Calculated properties

Na2Li2PbSb2, film, in (10-11) orientation,, about 8 Å thick (on the ordered crystal's own axes), with Ag for the outermost Li
functional: HSEsol
theoretical band gap: 0.6 eV

ScPtIn2 [I4/mmm], (100) surface, 4.5 Å film
functional: r2SCAN+SOC
work function: 4.1 eV

ZrNiBi [F-43m], Fe substituting for Ni, 1 in 8
functional: r2SCAN
lattice constant a: 6.233 Å
mean distance from the doped site to its 8 nearest neighbours: 2.667 Å
change in volume per atom: -0.328 %

Co4N [Pm-3m], Fe substituting for Co (12-fold site), 1 in 32
functional: r2SCAN
substitution energy: -0.6 eV

MgRuCoGe [F-43m], (110)-oriented surface, 10.4 Å film
functional: r2SCAN
surface energy: 1.7 J/m2

α-UH2O4, Np replacing U, 1 in 8
functional: PBEsol
remark: doubtful
largest spin moment on one atom: 0.784 μB

VW4Si3 [I4/mcm], (101)-oriented surface, 10.7 Å film
functional: MS-PBEl
density of states within about 0.2 eV of the Fermi level: 0.702 states/eV per atom

Mo, substitutional Cd, 1 in 32
functional: r2SCAN
lattice constant a: 3.157 Å
mean distance from the doped site to its 8 nearest neighbours: 2.810 Å
change in volume per atom: 0.595 %